First-principles data

4H-SiC, Al–Be defect pair (Al_Si–Be_Si), 4H polytype, charge 0, spin 1/2, on the hexagonal site of Si and the quasi-cubic site of Si, about Cs symmetry, nucleus: Si with 4 C at 1.87 to 1.91 Å, 1.87 Å from the atom with the most spin, mean of 2 alike by PBEsol on HSE06 geometries (remark: the ground state is unsure; a mean over unlike nuclei or directions; may be spin-contaminated; the isotropic part lacks core polarization) -> isotropic ²⁹Si hyperfine coupling a 10.0 MHz, axial ²⁹Si hyperfine coupling b (A∥ = a + 2b) -0.30 MHz